{"compound": "TiN(100) (clean surface)", "system": "reaction MoO2Br2 → MoO2Br* + Br* at a full inhibitor layer of acetylacetone (enol) (bound by Hacac → C5H7O2* + ½ H2; 3.4 per nm²), less one molecule per cell,, supercell area 1.78 nm², p_gas = 10 Pa", "method": "transition-state theory on rev-vdW-DF2//r2SCAN+rVV10", "remark": "not checked against measurements; from a constrained structure, not a true saddle; the adsorbed precursor is ionized, so this holds only at about one per cell; the top may be a constrained point on the way into the layer; with estimated vibrations", "Arrhenius activation energy of the reaction from the adsorbed state (400 °C) [eV]": 0.22, "log10 of the rate constant of the reaction from the adsorbed state in s⁻¹ (400 °C)": 9.8}
{"compound": "amorphous InGaZnO4 surface with an OH density of 6.9 nm⁻²", "system": "reaction O-H* + MoOCl4 → O-MoOCl3* + HCl, supercell area 1.16 nm², p_gas = 10 Pa", "method": "transition-state theory on ωB97M-V//r2SCAN+rVV10", "remark": "r2SCAN+rVV10 missed its lab check on sticking probabilities; a higher saddle may lie on the way; an unconfirmed saddle; from a constrained structure, not a true saddle; one patch of a glass that a learned potential made; the slab has a lower form; with estimated vibrations", "log10 of the reaction probability per collision (250 °C)": 0.0}
{"compound": "a-MoO3 with 4.1 OH/nm² (Mo native oxide model)", "system": "HfCl4 adsorbed on a full inhibitor layer of pyridine (bound by pyridine → C5H4N* + H*; 2.0 per nm²), supercell area 1.46 nm², p_gas = 10 Pa", "method": "transition-state theory on rev-vdW-DF2//r2SCAN+rVV10", "remark": "not checked against measurements; its electronic state is in doubt; one patch of a glass that a learned potential made; with estimated vibrations", "log10 of the equilibrium fractional coverage by the intact molecule, ignoring reactions (250 °C)": 0.0}
{"compound": "clean Ru(10-10)", "system": "MoO2Cl2 adsorbed on a full inhibitor layer of (dimethylamino)trimethylsilane (bound by SiMe3(NMe2) → SiC5H14N* + ½ H2; 2.2 per nm²), less one molecule per cell,, 0.92 nm² surface unit cell", "method": "rev-vdW-DF2//r2SCAN+rVV10", "remark": "not checked against measurements; its electronic state is in doubt; r2SCAN+rVV10's magnetism here may be an artefact", "molecular adsorption energy (negative if bound) [eV]": -3.65}
{"compound": "bare Cu(111)", "system": "reaction HfCp2Me2 → Hf(C5H5)2Me* + Me* (HfCp2Me2 = bis(cyclopentadienyl)dimethylhafnium) at a full inhibitor layer of acetic acid (bound by AcOH → C2H3O2* + ½ H2; 6.7 per nm²), less one molecule per cell,, 1.48 nm² cell, gas at 10 Pa", "method": "transition-state theory on rev-vdW-DF2//r2SCAN+rVV10", "remark": "not checked against measurements; an unconfirmed saddle; the inhibitors move aside, over an unknown barrier; the product can fall back, so it assumes a further step that takes 1 s; with estimated vibrations", "log10 of the net rate per site in s⁻¹, ignoring competing reactions (150 °C)": -24.4, "log10 of the net rate per site in s⁻¹, ignoring competing reactions (250 °C)": -22.5, "log10 of the net rate per site in s⁻¹, ignoring competing reactions (350 °C)": -21.1}
{"compound": "amorphous Al2O3 with 7.2 OH per nm²", "system": "reaction Mo(CO)6 → Mo(CO)5* + CO at a full inhibitor layer of trimethoxy(phenyl)silane (bound by SiPh(OMe)3 + H* → SiC8H11O2* + CH4O; 1.8 per nm²), less one molecule per cell,, 1.11 nm² cell, gas at 10 Pa", "method": "transition-state theory on HSE06-D3(BJ)//r2SCAN+rVV10", "remark": "not checked against measurements; one patch of a glass that a learned potential made; the slab has a lower form; with estimated vibrations", "log10 of the net rate per site in s⁻¹, ignoring competing reactions (150 °C)": -5.9, "log10 of the net rate per site in s⁻¹, ignoring competing reactions (250 °C)": -4.9, "log10 of the net rate per site in s⁻¹, ignoring competing reactions (350 °C)": -4.1}
{"compound": "hydroxylated monoclinic ZrO2(-111) facet bearing 4.5 bridging OH groups per square nanometer", "system": "reaction Zr(NMe2)4 → Zr(NMe2)3* + NMe2* (Zr(NMe2)4 = tetrakis(dimethylamido)zirconium) at a full inhibitor layer of acetylacetone (enol) (bound by Hacac + OH* → C5H7O2* + H2O; 3.0 per nm²), supercell area 1.33 nm², p_gas = 10 Pa", "method": "transition-state theory on optB88-vdW//r2SCAN+rVV10", "remark": "not checked against measurements; from a constrained structure, not a true saddle; the final products' energy is unknown; with estimated vibrations", "log10 of the net rate per site in s⁻¹, ignoring competing reactions (150 °C)": -46.9, "log10 of the net rate per site in s⁻¹, ignoring competing reactions (250 °C)": -39.5, "log10 of the net rate per site in s⁻¹, ignoring competing reactions (350 °C)": -34.5}
{"compound": "Si(100)-(2×1), with one H on each dimer atom, carrying the product of Si-H* + Ru(C6H6)(chd) → Si-Ru(C6H6)(chd·H)*", "system": "reaction Ru(C6H6)(chd·H)* + H2 → Ru(chd·H)(H2)* + C6H6 (with the co-reactant's H-H bond parted), 1.18 nm² cell", "method": "r2SCAN+rVV10", "lower bound on the transition state's imaginary frequency [cm-1]": 177, "zero-point correction to the transition-state energy (relative to the separated reactants) [eV]": 0.04}
{"compound": "disordered RuO2 layer on Ru(0001), with 3.8 OH per nm² (a model of ruthenium's native oxide)", "system": "reaction O-H* + HfCp(OMe)3 → O-Hf(OMe)3* + CpH (HfCp(OMe)3 = (cyclopentadienyl)trimethoxohafnium), 1.57 nm² surface unit cell", "method": "r2SCAN+rVV10", "remark": "one patch of a glass that a learned potential made", "H-C distance at the transition state (a bond that the reaction forms) [Å]": 1.20, "Hf-O distance at the transition state (a bond that the reaction forms) [Å]": 1.96, "O-H distance at the transition state (a bond that the reaction breaks) [Å]": 1.44, "lower bound on the transition state's imaginary frequency [cm-1]": 283}
{"compound": "clean W(110)", "system": "reaction MoO2Br2 → MoO2Br* + Br* at a full inhibitor layer of bis(dimethylamino)dimethylsilane (bound by SiMe2(NMe2)2 → SiC4H12N* + C2H6N*; 1.3 per nm²), supercell area 1.48 nm², p_gas = 10 Pa", "method": "transition-state theory on rev-vdW-DF2//r2SCAN+rVV10", "remark": "not checked against measurements; a lower path may exist; from a constrained structure, not a true saddle; other bonds change too; the inhibitors move aside, over an unknown barrier; the top may be a constrained point on the way into the layer; with estimated vibrations", "log10 of the net rate per site in s⁻¹, ignoring competing reactions (250 °C)": 1.2, "log10 of the net rate per site in s⁻¹, ignoring competing reactions (400 °C)": 0.7, "log10 of the net rate per site in s⁻¹, ignoring competing reactions (550 °C)": 0.4}
{"compound": "clean Pt(111)", "system": "reaction MoCl5 → MoCl4* + Cl* at a full inhibitor layer of butanal (bound by butanal → C4H7O* + ½ H2; 5.4 per nm²), supercell area 1.67 nm², p_gas = 10 Pa", "method": "transition-state theory on r2SCAN+rVV10", "remark": "not checked against measurements; a product has no bond to the surface, and might desorb; the inhibitors move aside, over an unknown barrier; the reference layer relaxed to a lower form; with estimated vibrations", "log10 of the reverse rate constant in s⁻¹ (400 °C)": 5.6}
{"compound": "clean Co(0001)", "system": "trichloro(cyclopentadienyl)hafnium adsorbed, 0.84 nm² surface unit cell", "method": "rev-vdW-DF2//r2SCAN+rVV10", "remark": "this method missed its lab check on desorption", "molecular adsorption energy (negative if bound) [eV]": -1.74}
{"compound": "amorphous HfO2 surface with an OH density of 6.7 nm⁻²", "system": "reaction Hf(NMe2)4 → HfC8H24N4(H)* (in which the surface's O-H bond parts, with what it took from the surface in brackets; Hf(NMe2)4 = tetrakis(dimethylamido)hafnium) at a full inhibitor layer of isopropanol (bound by iPrOH + OH* → C3H7O* + H2O; 5.0 per nm²), less one molecule per cell,, supercell area 1.19 nm², p_gas = 10 Pa", "method": "transition-state theory on optB88-vdW//r2SCAN+rVV10", "remark": "not checked against measurements; one patch of a glass that a learned potential made; the product can fall back, so it assumes a further step that takes 1 s; with estimated vibrations", "log10 of the net rate per site in s⁻¹, ignoring competing reactions (150 °C)": -22.3, "log10 of the net rate per site in s⁻¹, ignoring competing reactions (250 °C)": -22.1, "log10 of the net rate per site in s⁻¹, ignoring competing reactions (350 °C)": -21.8}
{"compound": "clean Mo(110)", "system": "AlCl3 adsorbed on a full inhibitor layer of aniline (bound by aniline → C6H6N* + ½ H2; 2.6 per nm²), 1.54 nm² surface unit cell", "method": "transition-state theory on rev-vdW-DF2//r2SCAN+rVV10", "remark": "not checked against measurements; with estimated vibrations", "Arrhenius activation energy of molecular desorption (250 °C) [eV]": 1.52, "log10 of the rate constant of molecular desorption in s⁻¹ (150 °C)": -1.3, "log10 of the rate constant of molecular desorption in s⁻¹ (250 °C)": 2.2, "log10 of the rate constant of molecular desorption in s⁻¹ (350 °C)": 4.6}
{"compound": "wurtzite CoO(0001) with 5.7 bridging OH per nm² (a model of native cobalt oxide)", "system": "reaction Ru(tmm)(CO)3 → C7H5O3Ru* + H* (by C-H scission; Ru(tmm)(CO)3 = tricarbonyl(trimethylenemethane)ruthenium) at a full inhibitor layer of ethanol (bound by EtOH + OH* → C2H5O* + H2O; 5.7 per nm²), supercell area 1.40 nm², p_gas = 10 Pa", "method": "transition-state theory on rev-vdW-DF2//r2SCAN+rVV10", "remark": "not checked against measurements; an unconfirmed saddle; the inhibitors move aside, over an unknown barrier; the product can fall back, so it assumes a further step that takes 1 s; this method nearly closes the oxide's gap; with estimated vibrations", "log10 of the net rate per site in s⁻¹, ignoring competing reactions (150 °C)": -45.8, "log10 of the net rate per site in s⁻¹, ignoring competing reactions (250 °C)": -39.7, "log10 of the net rate per site in s⁻¹, ignoring competing reactions (350 °C)": -35.5}
{"compound": "bare c-TaN(100) (distorted)", "system": "reaction HfCpCl3 → C5H4Cl3Hf* + H* (by C-H scission, on the surface's metal atoms; HfCpCl3 = trichloro(cyclopentadienyl)hafnium), 1.54 nm² surface unit cell", "method": "r2SCAN+rVV10", "remark": "the ideal slab's distortion is peculiar to this cell", "Bader charge of the reacting C atom at the transition state [e]": -0.49, "Bader charge of the reacting H atom at the transition state [e]": -0.11}
{"compound": "α-cristobalite SiO2(101) with 4.9 OCH3 per nm²", "system": "reaction RuO4 → RuO4* (with its Ru=O added across a bond of the surface's Si, which opens), 1.63 nm² cell, gas at 10 Pa", "method": "transition-state theory on r2SCAN+rVV10", "remark": "this method missed its lab check on sticking probabilities; with estimated vibrations", "log10 of the prefactor of the reaction from the adsorbed state in s⁻¹ (250 °C)": 11.0, "log10 of the rate constant of the reaction from the adsorbed state in s⁻¹ (250 °C)": -6.3}
{"compound": "bare Ru(0001) versus β-Si3N4(0001) with 6.0 Cl and 6.0 NH per nm²", "system": "initial uptake of bis(cyclopentadienyl)ruthenium with no inhibitor, gas-phase precursor at a pressure of 10 Pa", "method": "transition-state theory on r2SCAN+rVV10 (no better than guessing on published processes)", "remark": "this method missed its lab check on sticking probabilities; first steps on ideal surfaces, not a film's selectivity; this approach missed its lab check on selectivity; uptake on Ru(0001) may be too high; uptake on chlorinated Si3N4 may be too high", "log10 of the uptake rate on Ru(0001) over that on chlorinated Si3N4 (150 °C)": 55.8, "log10 of the uptake rate on Ru(0001) over that on chlorinated Si3N4 (250 °C)": 45.9, "log10 of the uptake rate on Ru(0001) over that on chlorinated Si3N4 (350 °C)": 39.0}
{"compound": "Si3N4 (amorphous, 4.3 F and 4.3 NH per nm² of surface)", "system": "reaction N-H* + Ru(PhEt)(Et-chd) → N-Ru(PhEt)(Et-chd·H)* (Ru(PhEt)(Et-chd) = (1-ethyl-1,4-cyclohexadiene)(ethylbenzene)ruthenium), supercell area 1.16 nm², p_gas = 10 Pa", "method": "transition-state theory on rev-vdW-DF2//r2SCAN+rVV10", "remark": "this method missed its lab check on sticking probabilities; a lower path may exist; crowded by its periodic images; its edge-sharing tetrahedra may be unusually reactive; one patch of a glass that a learned potential made; the saddle may be that of another motion; the slab has a lower form; with estimated vibrations", "log10 of the rate constant of the reaction from the adsorbed state in s⁻¹ (250 °C)": -3.1}
{"compound": "H-terminated Si0.5Ge0.5(100)-(2×1) (one H per dimer atom)", "system": "reaction Ge-H* + MoOCl4 → Ge-Cl* + MoHOCl3, supercell area 1.22 nm², p_gas = 10 Pa", "method": "transition-state theory on optB88-vdW//r2SCAN+rVV10", "remark": "r2SCAN+rVV10 missed its lab check on sticking probabilities; an electron probably moves on adsorption; one random arrangement of the alloy; with estimated vibrations", "log10 of the net rate per site in s⁻¹, ignoring competing reactions (150 °C)": 1.6, "log10 of the net rate per site in s⁻¹, ignoring competing reactions (250 °C)": 1.2, "log10 of the net rate per site in s⁻¹, ignoring competing reactions (350 °C)": 0.9, "log10 of the net rate per site in s⁻¹, ignoring competing reactions (450 °C)": 0.8}
{"compound": "bare tetragonal W2N(001), of the β-Mo2N type", "system": "reaction MoCl5 → MoCl3* + Cl* + Cl* (in which further bonds part too), 1.46 nm² cell, gas at 10 Pa", "method": "transition-state theory on r2SCAN+rVV10", "remark": "this method missed its lab check on sticking probabilities; other bonds change too; the slab has a lower form", "log10 of the reverse rate constant in s⁻¹ (250 °C)": 6.1}